Calculated properties

RPBE//rev-vdW-DF2 gives CH3CH2OH* → CH3CHOH* + H* on Ru(0001) precovered with 9.8 CO/nm² (slab area 1.02 × 10⁻¹⁴ cm² per cell) (remark: the barrier may be too high, as the path starts above the reactants' lowest state; any barrier to entering the layer is left out) an energy of the activated complex relative to the reactant in the gas phase of 1.96 eV.

RPBE//rev-vdW-DF2 predicts that the reaction HCl* → Cl* + H* on Al/Rh-terminated RhAl(110) precovered with 6.9 Cl per nm² (slab area 1.01 × 10⁻¹⁴ cm² per cell) (remark: any barrier to entering the layer is left out) has an energy of the activated complex relative to the reactant in the gas phase of 0.57 eV.

optB88-vdW//rev-vdW-DF2 gives Al(CH3)2Cl(ads) → Al(CH3)2(ads) + Cl(ads) on Al-terminated Al3Ti(110), CH3CH(CH3)O-precovered at 3.6 nm⁻² (slab area 1.4 × 10⁻¹⁴ cm² per cell) (remark: the same calculation in rev-vdW-DF2 missed its lab check on clean surfaces' barriers; the saddle has no imaginary mode on a rigid slab; the layer rearranges into a higher form than its reference, and a lower one may exist; any barrier to entering the layer is left out) an energy of the activated complex relative to the reactant in the gas phase of -0.63 eV.

r²SCAN+rVV10//rev-vdW-DF2 gives H2O2* dissociation to OOH* + H* on Cl/Mo(110) with 8.9 Cl atoms/nm² (slab area 1.12 × 10⁻¹⁴ cm² per cell) (remark: the same calculation in rev-vdW-DF2 missed its lab check on clean surfaces' barriers; only an estimate, as no saddle converged; a reactant or product has no intact minimum) an energy of the activated complex relative to the reactant in the gas phase of 0.66 eV.

RPBE//rev-vdW-DF2 gives CH3CH2OH* → CH3CHOH* + H* on Ir(111) at an hfac precoverage of 1.9 nm⁻² (1.61 nm² cell, hfac: hexafluoroacetylacetonate) (remark: the barrier may be too high, as the path starts above the reactants' lowest state; any barrier to entering the layer is left out) an energy of the activated complex relative to the reactant in the gas phase of 1.18 eV.

RPBE//rev-vdW-DF2 predicts that the reaction Co(tmeda)Cl2* → Co(CH3N(CH2)CH2CH2N(CH3)CH3)Cl2* + H* on Si-terminated CoSi2(111) precovered with 6.1 Co per nm² (1.49 nm² cell, tmeda: tetramethylethylenediamine) (remark: the barrier may be too high, as the path starts above the reactants' lowest state) has an energy of the activated complex relative to the reactant in the gas phase of 0.95 eV.

rev-vdW-DF2 predicts that the reaction HCOOH* → HCOO* + H* on Rh(111) precovered with 1.9 (MeCp) per nm² (1.57 nm² cell) (remark: this method missed its lab check on clean surfaces' barriers; any barrier to entering the layer is left out) has an energy of the activated complex relative to the reactant in the gas phase of -0.45 eV.

rev-vdW-DF2 gives the reaction TiCpCl3* → TiCl3* + (Cp)* on Si-terminated C54-TiSi2(111) precovered with 17.6 Ti per nm² (slab area 1.36 × 10⁻¹⁴ cm² per cell) (remark: this method missed its lab check on clean surfaces' barriers; DFT didn't follow the whole path) an energy of the activated complex relative to the reactant in the gas phase of -3.86 eV.

RPBE//rev-vdW-DF2 predicts that the reaction Ni(CH2CHCH2)(Cp)* → Ni(CH2CHCH2)* + (Cp)* on Si-terminated NiSi2(111) precovered with 2.6 N(CH3)2 per nm² (slab area 1.15 × 10⁻¹⁴ cm² per cell) has an energy of the activated complex relative to the reactant in the gas phase of 1.30 eV.

r²SCAN+rVV10//rev-vdW-DF2 gives the reaction Ru(C6H6)(chd)* → Ru(chd)* + C6H6* on Al-terminated RuAl(100) precovered with 22.3 Ru per nm² (1.61 nm² cell, chd: 1,3-cyclohexadiene) (remark: the same calculation in rev-vdW-DF2 missed its lab check on clean surfaces' barriers; the saddle has no imaginary mode on a rigid slab; the program warned about an electronic state; the search may have missed a lower arrangement of the layer; an earlier saddle may be higher) an energy of the activated complex relative to the reactant in the gas phase of -6.69 eV.

rev-vdW-DF2 gives the reaction SiH3N(CH3)2* → N(CH3)2* + SiH3* on Si-terminated NbSi2(10-12) precovered with 7.8 CH3 per nm² (1.53 nm² cell) (remark: this method missed its lab check on clean surfaces' barriers; the saddle has no imaginary mode on a rigid slab; the surface itself rearranges; the layer rearranges into a higher form than its reference, and a lower one may exist; may include a further rebuilding of the surface) an energy of the activated complex relative to the reactant in the gas phase of 1.08 eV.

optB88-vdW//rev-vdW-DF2 gives adsorbed SiH2I2 → adsorbed SiH2I + adsorbed I on Co/Si-terminated CoSi(100) bearing 3.2 Me-amd ligands per nm² (1.56 nm² cell, Me-amd: N,N'-dimethylacetamidinate) (remark: the same calculation in rev-vdW-DF2 missed its lab check on clean surfaces' barriers; the layer has a lower arrangement that the search missed; the saddle has no imaginary mode on a rigid slab; any barrier to entering the layer is left out; the saddle is mainly another motion than the bond's breaking) an energy of the activated complex relative to the reactant in the gas phase of -0.27 eV.

optB88-vdW//rev-vdW-DF2 gives the reaction AlCl3* → AlCl2* + Cl* on Al/Ir-terminated IrAl(110) precovered with 3.9 Al per nm² (1.02 nm² cell) (remark: the same calculation in rev-vdW-DF2 missed its lab check on clean surfaces' barriers) an energy of the activated complex relative to the reactant in the gas phase of -1.49 eV.

RPBE//rev-vdW-DF2 gives the reaction IrF6* → IrF5* + F* on Si-terminated IrSi(011) (axes b < a < c) precovered with 7.6 CH3 per nm² (1.57 nm² cell) (remark: the layer rearranges into a higher form than its reference, and a lower one may exist; any barrier to entering the layer is left out) an energy of the activated complex relative to the reactant in the gas phase of -0.34 eV.

RPBE//rev-vdW-DF2 predicts that the surface reaction Si2H6* → SiH3SiH2* + H* on nickel-terminated δ-Ni2Si(100) (axes b < a < c) precovered with 5.7 chlorine atoms/nm² (slab area 1.05 × 10⁻¹⁴ cm² per cell) (remark: the barrier may be too high, as the path starts above the reactants' lowest state; the saddle has no imaginary mode on a rigid slab) has an energy of the activated complex relative to the reactant in the gas phase of 0.33 eV and a transition-state destabilisation relative to the clean surface, both energies referenced to the gas (positive = less stable) of 2.36 eV.

optB88-vdW//rev-vdW-DF2 gives the elementary step H2* → 2 H* on the Si-terminated (10-12) surface of TaSi2 bearing 9.2 preadsorbed Cl per nm² (slab area 1.53 × 10⁻¹⁴ cm² per cell) (remark: the same calculation in rev-vdW-DF2 missed its lab check on clean surfaces' barriers; the layer has a lower arrangement that the search missed; the surface itself rearranges; counts from the reactant's rearranged layer; the top may be too high, as its layer is in a higher form than the reactant's; may include a further rebuilding of the surface; the layer is metastable; getting through the layer probably has a higher barrier) an energy of the activated complex relative to the reactant in the gas phase of 0.50 eV.